{"formula": "MgSc14Hf", "sg": "P4/mmm, no. 123", "case": "neutral Sc vacancy (site 3 of 5), simulation box of 32 atoms", "xc": "DFT (r2SCAN)", "average outward movement of the atoms coordinating the defect site [Å]": -0.008, "largest host-atom relaxation distance [Å]": 0.126}
{"formula": "MnNi5", "case": "film, in (10-10) orientation,, ~7 Å thick ({11-20} of the parent hexagonal lattice), outermost Ni replaced by Co", "xc": "DFT (r2SCAN)", "density of states within about 0.2 eV of the Fermi energy [states/eV per atom]": 0.870, "spin polarisation near the Fermi level [%]": -54.74, "maximum atom-resolved spin moment [μB]": 3.439}
{"formula": "FePd3", "sg": "I4/mmm, no. 139", "case": "Mo-on-Fe substitution, sublattice concentration 1/8", "xc": "DFT-PBEsol", "substitution energy [eV]": -0.02}
{"formula": "YHf2N3", "sg": "P-3m1, no. 164", "case": "(11-20) surface, 8.1-Å-thick slab", "xc": "DFT-PBEsol", "density of states within about 0.2 eV of the Fermi energy [states/eV per atom]": 0.436}
{"formula": "Mg6Pd2Cu", "sg": "P-3m1, no. 164", "xc": "PET-MAD-S 1.6 (machine-learned potential)", "remark": "without LO-TO splitting", "highest phonon wavenumber at q = 0 (without LO–TO splitting) [cm-1]": 318}
{"formula": "GdPt2In", "sg": "P63/mmc, no. 194", "case": "(10-10) surface, 3.9-Å-thick slab", "xc": "HISS", "remark": "doubtful", "workfunction [eV]": 3.63}
{"formula": "PtPd3Ni4", "sg": "I4/mmm", "case": "(100) surface, 5.7 Å film", "xc": "DFT (r2SCAN)", "magnetization M [Bohr magnetons per atom]": 0.72}
{"formula": "TaMoRu5Co", "sg": "I4mm, no. 107", "xc": "SevenNet-0 (machine-learned potential)", "polycrystalline transverse sound velocity [km s⁻¹]": 1.719, "θ_D from the mean sound velocity [K]": 239.6}
{"formula": "Mg3ZnS2Se2", "sg": "Pm, no. 6", "xc": "DFT-PBEsol", "mean nearest-neighbour (NN) distance of zinc for a coordination number of 4 [Å]": 2.385, "mean nearest-neighbour (NN) distance of magnesium for a coordination number of 4 [Å]": 2.509}
{"formula": "ordered InP0.75Sb0.25", "sg": "R3m, no. 160", "case": "(11-20) surface, 4.3-Å-thick slab", "xc": "DFT-PBEsol", "surface energy per unit area [J/m^2]": 0.46}
{"formula": "KMgSbCl6", "sg": "P312, no. 149", "xc": "hybrid DFT (HSE06)", "calculated electronic band gap [eV]": 4.28}
{"formula": "WPt6Ni", "sg": "P4/mmm, no. 123", "case": "Au-on-Pt substitution (next to 8 Pt and 4 W), sublattice concentration 1/24", "xc": "vdW-DF", "density of states within about 0.4 eV of the Fermi energy [states/eV per atom]": 1.087, "spin polarisation near the Fermi level [%]": -20.29, "M_tot per cell [μB]": 3.133, "maximum atom-resolved spin moment [μB]": 0.529}
{"formula": "Hf3Zr3NbN8", "sg": "R-3m", "case": "V substituting for Zr, 1 in 6", "xc": "DFT (r2SCAN)", "density of states within about 0.4 eV of the Fermi energy [states/eV per atom]": 0.273, "spin polarisation near the Fermi level [%]": -2.06, "M_tot per cell [μB]": 2.154, "maximum atom-resolved spin moment [μB]": 1.903}
{"formula": "Ca2HfTaN4", "sg": "P2/m, no. 10", "case": "C-on-N substitution (next to 3 Ca, 2 Hf and 1 Ta), sublattice concentration 1/16", "xc": "optB88-vdW", "density of states within about 0.4 eV of the Fermi energy [states/eV per atom]": 0.170}
{"formula": "GaSiSn2Bi2", "sg": "Pm, no. 6", "xc": "DFT-PBEsol", "ρ [g/cc]": 8.514, "average nearest-neighbor distance [Å]": 2.994, "mean nearest-neighbour (NN) distance of gallium for a coordination number of 12 [Å]": 3.196, "mean nearest-neighbour (NN) distance of silicon for a coordination number of 12 [Å]": 3.196}
{"formula": "Sc3Rh2Al", "sg": "P4/mmm, no. 123", "case": "neutral Rh on the Sc site (next to 4 Al, 4 Rh and 6 Sc), simulation box of 24 atoms", "xc": "TASK", "density of states within about 0.4 eV of the Fermi energy [states/eV per atom]": 0.466}
{"formula": "MgCu3Zn9", "sg": "P-1", "xc": "DFT (r2SCAN)", "density of states within about 0.4 eV of the Fermi energy [states/eV per atom]": 0.272}
{"formula": "CsRbMg2Sb2", "sg": "P4mm, no. 99", "case": "neutral Cs vacancy, 24-atom host supercell, chemical potentials taken from the elemental phases", "xc": "DFT-PBEsol", "formation energy E_f [eV]": 1.87}
{"formula": "La3Pd2CuIn3", "sg": "P31m, no. 157", "case": "neutral In vacancy, simulation box of 27 atoms", "xc": "hybrid DFT (HSE06)", "density of states within about 0.4 eV of the Fermi energy [states/eV per atom]": 0.483}
{"formula": "Pt3PdCo2Si6", "sg": "Pmm2, no. 25", "xc": "PET-OMat-S (machine-learned potential)", "θ_D from the mean sound velocity [K]": 361.6}
{"formula": "Zr3Pd2In", "sg": "P4/mmm, no. 123", "case": "(110) surface, 4.4-Å-thick slab", "xc": "DFT (r2SCAN)", "average nearest-neighbor distance [Å]": 2.765, "slab thickness d between the centres of the outermost atoms [Å]": 2.487, "minimum distance between any two atoms [Å]": 2.663}
{"formula": "TaIr3Al2", "sg": "P4/mmm, no. 123", "case": "Ga-on-Al substitution, sublattice concentration 1/8", "xc": "HISS", "density of states within about 0.4 eV of the Fermi energy [states/eV per atom]": 0.251}
{"formula": "Ti2VSe6", "sg": "C2/m", "xc": "HSE06+D3(BJ)", "V/N [Å3/atom]": 20.5}
{"formula": "CsAuF6", "sg": "R-3m", "case": "(11-20) surface, 4.0 Å film", "xc": "hybrid DFT (HSE06)", "average nearest-neighbor distance [Å]": 2.045, "slab thickness d between the centres of the outermost atoms [Å]": 2.636, "minimum distance between any two atoms [Å]": 1.896}